Computed values

| Formula | Space group | Case | Method | Remark | Result |
|---|---|---|---|---|---|
| Cl in hcp Ru at the symmetric tilt grain boundary with boundary plane (10-13) and rotation axis [1-210] | - | areal solute density 1/0.67 nm⁻² | DFT-r2SCAN | only its sign was checked against measurements; the host has moments that may be an artifact | free-surface minus interface segregation energy per solute atom (Rice-Wang, negative = embrittling), with the solute at its as-cleaved surface site -4.35 eV; work of separation with solute minus that without, per area (solute not moved to another surface site after cleavage) -1.05 J m-2 |
| amorphous InGaZnO4 with a low mass density of 5.53 g cm⁻³ | - | O atom (of those within 4 Å) whose 1s level changes most at an O vacancy (charge 0) | r2SCAN with half a core hole | such values missed their lab check; a learned potential made the glass; some sites may ionize in a larger cell; some sites include a lasting rearrangement of the glass | photon energy at which the O K-edge absorption cross-section rises to 0.25 Mb (mean of 16 sites, 1 eV broadening, calibrated on the experimental ZnO peak) 531.79 eV; O K-edge onset (σ = 0.25 Mb, 1 eV broadening, calibrated to expt. ZnO peak, min. of 16 sites) 530.64 eV; highest O K-edge XAS onset energy among 16 sites (at a cross section of 0.25 Mb, broadened by 1 eV, aligned to the experimental ZnO peak) 532.48 eV; 1σ width of the distribution of O K-edge absorption onset energies over 16 sites 0.56 eV; mean E_onset at the O K edge (3 sites bonded to 2 Ga + 1 Zn, threshold 0.25 Mb, broadening 1 eV, calibrated to expt. ZnO peak) 532.32 eV; 5-site average of the K-shell photoabsorption threshold Eth of O in a coordination environment of 1 In, 1 Ga and 1 Zn (0.25 Mb crossing, 1 eV smearing, calibrated to the experimental ZnO peak position) 531.60 eV |
| reaction SbFBr(g) → SbF(g) + Br(g) | - | - | B2GP-PLYP-D3(BJ)//ωB97X-D3(BJ) | not checked against measurements | bond dissociation energy at 0 K 2.77 eV |
| Al(CH3)2Br/γ-TiAl(110) (Al-terminated) | - | - | r2SCAN+rVV10//rev-vdW-DF2 | the same calculation in rev-vdW-DF2 missed its lab check; the slab's lower magnetic state isn't used | adsorbate binding energy (negative = attractive) -1.51 eV; energy of formation from Al(s), HBr(g), CH4(g) and H2(g) -1.29 eV |
| free-standing HfO2 slab (parent phase: polar orthorhombic Pca21, orientation: (001), cation layers: 6) | - | polar c axis, 1×2 supercell, 2 OH⁻ adsorbed on the positive surface and as many H⁺ on the negative, 1 Ba substituting for Hf and 1 O vacancy, all per 52 Å² cell, dopants in the central layers | r2SCAN+rVV10 | not checked against measurements; the doped film is only metastable; includes a lasting rearrangement of the host | solution energy (taking up rock-salt BaO and giving off monoclinic HfO2) 0.643 eV per Ba |
| thermal ALD of Ni2Si on Ni-terminated δ-Ni2Si(100) (axes b < a < c) from NiCp2, then SiCl4, then H2 | - | doses: 10 Pa for 2 s then 100 Pa for 10 s then 100 Pa for 10 s, with 5 s purges | a mean-field microkinetic model on rev-vdW-DF2 (worse than guessing on published processes) | this model missed its lab check; the model has no sink for the precursor's carbon, so any that stays limits growth; no sign that the precursor is stable; rests on which adsorbates are assumed to crowd each other; the precursor may go on decomposing, so the real window may end far lower; the film may be impure; a dose's limit may be the assumed depth at some temperatures | ALD process window, max. temperature (50–400 °C scanned) 400 °C |
| N(CH3)2-covered Si/Ti-terminated C54-TiSi2(131) (a < b < c setting) | - | A = 1.11 nm² | rev-vdW-DF2 | a forced packing, past saturation | work function for an areal density of 6.3 adsorbates per nm² 3.04 eV; Δq_Bader per adsorbate (mean, negative for electron gain) at 6.3 nm⁻² -0.69 e |
| selenium-doped InAs (F-43m) with a dopant concentration of 2.8×10²⁰ atoms/cm³ (1.56% of the arsenic replaced) | - | neutral dopant repeated periodically, cell clamped at the dopant-free r2SCAN+rVV10 lattice, SO coupling ignored | LAK on r2SCAN geometries | the same calculation in HSE06 missed its lab check | calculated doping-induced band gap change between the host-like band edges -0.016 eV |
| AbbA-BccB-CaaC-stacked 3-layer InSe | - | stacking listed bottom to top, anions in uppercase, symmetric dual-gate doping, electronic temperature 300 K, fixed atomic positions | r2SCAN+rVV10 | not checked against measurements | proportion of carriers residing in layer 1 from the bottom for a total sheet hole density of 3×10¹³ cm⁻² 0.29; proportion of carriers residing in layer 2 from the bottom for a total sheet hole density of 3×10¹³ cm⁻² 0.43; proportion of carriers residing in layer 3 from the bottom for a total sheet hole density of 3×10¹³ cm⁻² 0.28; proportion of carriers residing in layer 1 from the bottom for a total sheet hole density of 1×10¹³ cm⁻² 0.27; proportion of carriers residing in layer 2 from the bottom for a total sheet hole density of 1×10¹³ cm⁻² 0.47; proportion of carriers residing in layer 3 from the bottom for a total sheet hole density of 1×10¹³ cm⁻² 0.26 |
| Ba3Sn5 | Cmcm, No. 63 | r2SCAN-optimized geometry with lattice parameters b < a < c | PBEsol + Boltzmann transport with a constant relaxation time | the same calculation in r2SCAN missed its lab check on Hall coefficients for a constant mean free path | weak-field ordinary Hall coefficient at 295 K with the magnetic field along the a axis 10.4 ×10⁻¹⁰ m³/C; ordinary RH (B ∥ b, B → 0, 295 K) 14.7 ×10⁻¹⁰ m³/C; normal Hall coefficient at 295 K in a weak magnetic field parallel to c (negative for n-type conduction) -2.79 ×10⁻¹⁰ m³/C; ordinary Hall coefficient R0 in the weak-field limit at 295 K, averaged over directions (negative for electron-like carriers) 7.45 ×10⁻¹⁰ m³/C |
| reaction Ta(CH3)* → Ta* + CH3* on N-terminated ε-TaN(10-11) | - | - | r2SCAN+rVV10//rev-vdW-DF2 | this method puts whole depositions too far uphill | reaction energy with each species adsorbed separately 0.55 eV |
| rearranged form of bare β-Ga2O3(010), after replacing 2.9 O per nm² by S | - | reaction O(surface) + H2S(g) → S(surface) + H2O(g), cell area 1.37 nm² | RPBE//r2SCAN+rVV10 | not checked against measurements | coverage-averaged reaction energy, 0 → this coverage -1.16 eV; mean ΔE_rxn from 0.7 nm⁻² up to this coverage -1.13 eV |
| gas-phase dissociative electron attachment e⁻ + (CF3)2C=CH2 → CF3CCH2 + CF3⁻ | - | parent molecule: hexafluoroisobutene | B2GP-PLYP-D3(BJ)//ωB97X-D3(BJ) | not checked against measurements | thermodynamic threshold energy at 0 K 2.80 eV |
| (Mg, Si)-codoped w-GaN with Mg on 16.7% and Si on 16.7% of cation sites | - | (0001) layer biaxially strained by -2%, one Ga32Mg8Si8N48 quasirandom cell, no configurational averaging | DFT-PBEsol | not checked against measurements | low-frequency dielectric constant for E ⊥ c, clamped cell 9.52; εzz (static, z ∥ c) at constant strain 10.89 |
| AlSb | - | copper interstitial | DD-RSH-CAM | the guest may have taken a host atom's site | dNN(Cu–Al) at q = -1 2.42 angstrom |
| amorphous oxide with a metal composition of In:Ga:Zn = 2:1:2 | - | Zn atom (neighbours O at 1.97, 1.97, 1.98 and 2.03 Å; nearest metal Ga at 2.91 Å; 4.94 Å from the defect) at an O vacancy (charge +1; the missing O was bonded to 1 In, 1 Ga and 1 Zn; nearest metals Ga at 1.8 Å, Zn at 1.9 Å, In at 2.4 Å, Zn at 3.3 Å and Zn at 3.4 Å) | HSE06 on r2SCAN geometries | a learned potential made the glass; this form is never the stable one in HSE06 | site-projected s spin magnetisation (PAW sphere) 0.004 electrons; on-site p spin magnetisation within the PAW radius 0.003 electrons; on-site d spin population (PAW sphere) 0.002 electrons |
| (0001) face of α-quartz (SiO2) carrying 9.7 geminal silanol groups per square nanometre | - | ordered monolayer of the aminosilane C8H21NSi (O-H* + R-SiMe2(NMe2) → O-SiMe2R* + HNMe2, R = butyl), grafting density 3.25 molecules/nm², 2 per simulation cell | rev-vdW-DF2 | not checked against measurements | ΔE_rxn per molecule (vs uncoated surface + gas, negative if favourable) -0.46 eV; monolayer formation energy per unit area from the uncoated surface and the gas (negative if favourable) -1.5 eV/nm² |
| bixbyite Y2O3 | - | nitrogen at the oxygen position neighboring an yttrium monovacancy, lowest-energy configuration for each charge state | DFT-HSE06 | not checked against measurements | algebraically smallest eigenvalue of Pij, the elastic dipole tensor, in the +2 charge state with EF at the valence-band edge (positive if the crystal expands) 0.3 eV; median eigenvalue of Pij for q = +2 and EF = Ev (positive = lattice expansion) 4.3 eV; largest eigenvalue of the defect force-dipole tensor at charge +2, with the Fermi level at the valence band edge (positive when the defect expands the lattice) 6.5 eV |
| amorphous In-Ga oxide (In:Ga = 3:1) | - | In atom (bonded to 6 O; 3.24 Å from the defect) at interstitial H (charge +1; as a hydroxyl; nearest metals In at 2.5 Å, In at 2.7 Å, In at 2.7 Å, Ga at 2.8 Å and Ga at 2.9 Å) | DFT-r2SCAN | not checked against measurements; a learned potential made the glass; includes a lasting rearrangement of the glass; without the cell's charged background, about 0.2 eV higher per unit of positive charge; with the core hole its sign may differ | initial-state In 1s core-level binding energy shift relative to the In average in the defect-free film -0.44 eV; initial-state indium 1s core-electron binding energy minus that of the same atom without the defect 0.06 eV |
| TiN | Fm-3m, No. 225 | Si substituting for Ti at the unstable stacking fault for 1/2[1-10] slip on (110) | PBEsol on r2SCAN geometries | not checked against measurements; the reference site may not be converged | ΔE_seg (site adjacent to the fault plane, nearest position, negative = segregation favored) -0.212 eV |
| hydroxylated m-HfO2(-111) with 2.3 terminal and 2.3 bridging OH groups per nm² | - | band of the Si-O stretch of O bonded to Hf and Si (mixed with the skeletal bend at Si bonded to three C and O; bend of OH bonded to two Hf; one mode per cell) at the reacting site after the step O-H* + SiMe3Cl → O-SiMe3* + HCl, simulation cell of 1.3 nm² | r2SCAN+rVV10 | not checked against measurements; the product may have lower forms | infrared intensity I⊥ (per cell, field perpendicular to the surface plane) 170 km/mol |
| an adlayer of SiF on W(110) | - | 1.14 nm² cell | r2SCAN+rVV10//rev-vdW-DF2 | the program warned about an electronic state | adlayer formation energy per adsorbate at 13.2 nm⁻², from HF(g), SiH4(g) and H2(g) -2.36 eV |
| complexation reaction [PtCl2(H2O)2] + Cl⁻ ⇌ [PtCl3(H2O)]⁻ + H2O in aqueous solution | - | - | LC-ωPBE-D3(BJ)/SMD//B3LYP-D4 with no outer waters | the same calculation in ωB97M-V/SMD missed its lab check; the method's mean absolute error on like measurements is 8.8 log units | log₁₀ K_bind (25 °C) 11.4 |
| the second transition state in the aqueous cleavage of the Si-N bond of Si(NH2)-NH at a corner of the cage Si4(NH)6, whose other corners bear H (a cluster model of silicon nitride) by F⁻ | - | 3 further explicit waters, etchant at 1 mol/L, associative path; at this point: H transfer | B3LYP-D4/C-PCM | - | Si–N_LG distance (LG: leaving group) 1.788 angstrom; magnitude of the imaginary frequency ν‡ 1040 cm^-1 |
| GaN | - | tin at the gallium position neighboring a gallium monovacancy, charge -1, spin 1/2, about C1 symmetry, nucleus: Ga with 4 N at 1.95 Å, 3.48 Å from the atom with the most spin | PBEsol on HSE06 geometries | the isotropic part lacks core polarization | isotropic hyperfine parameter a(⁶⁹Ga) -8.80 MHz; ⁶⁹Ga anisotropic hyperfine parameter b (A∥ = a + 2b) 0.41 MHz |
| initially bare ZrO2(-111) (monoclinic phase), 0.8 O/nm² exchanged, 2 Cl in for every O out | - | cell area 1.33 nm² | r2SCAN+rVV10 | - | mean Bader charge before modification of surface Zr bonded to 1 Cl of the added atoms 2.65 e; final-state mean Bader charge of surface zirconium bonded to 1 added Cl 2.64 e; initial mean bond distance to back-bonded O neighbours, intact bonds, for surface Zr that takes up 1 added Cl 2.168 angstrom; average backbond length to O after the modification for surface Zr bound to 1 of the added Cl (intact backbonds only) 2.156 angstrom |
| amorphous indium-zinc oxide (1:3 In:Zn) | - | O atom (bonded to 1 In and 3 Zn at 1.96 to 2.12 Å), quenched sample no. 4, free of defects | HSE06 on r2SCAN geometries | such values missed their lab check; a learned potential made the glass | oxygen-17 quadrupolar coupling C_Q -3.07 MHz |
| isolated neutral Nb–Mo atom pair | - | lowest unrestricted SCF solution located | scalar-relativistic r2SCAN | - | net number of unpaired spins at a separation of 1.5 Å 1; net number of unpaired spins at a separation of 1.6 Å 1; net number of unpaired spins at a separation of 1.8 Å 1 |
| the gas-phase dissociation RhH → Rh + H | - | - | r2SCAN-D4//ωB97X-D3(BJ) | not checked against measurements; a ground state's spin is unsure; an atom's spin-orbit lowering may be too small | bond dissociation energy at 0 K 2.94 eV |
| amorphous oxide with a metal composition of In:Ga:Zn = 2:1:1 | - | O atom (neighbours In at 2.06 Å (which has 5 O), In at 2.10 Å (5 O), In at 2.13 Å (6 O); 2.87 Å from the defect) at an O vacancy holding one H (charge -1; as H on metal; the missing O was bonded to 3 In and 1 Ga; nearest metals In at 1.8 Å, In at 2.4 Å, Ga at 2.6 Å, In at 3.5 Å and In at 3.6 Å) | LAK on r2SCAN geometries | such values missed their lab check; a learned potential made the glass; it may ionize in a larger cell; metals trap two of the electrons, and in HSE06 such forms are almost never as stable as charge +1; includes a lasting rearrangement of the glass | oxygen-17 quadrupolar coupling C_Q 4.31 MHz; ηQ 0.56 |
| zinc-doped GaAs (F-43m) with a dopant concentration of 8.1×10²⁰ atoms/cm³ (3.7% of the gallium replaced) | - | periodic arrangement of neutral dopant atoms, cell size and shape as in the undoped r2SCAN bulk | DFT-r2SCAN | - | average relative change in lattice parameter for an unconstrained cell -0.045 %; relative change in lattice parameter per unit dopant concentration -0.55 Å³ |
| w-BeO:Mg with Mg at 8.33% of cation sites | - | stress-free, Be44Mg4O48 SQS supercell, one configuration | r2SCAN+rVV10 | - | mass density 3.042 g cm⁻³; effective frequency of polar phonons polarized perpendicular to c 689 cm^-1; c-axis effective polar phonon wavenumber 638 cm^-1 |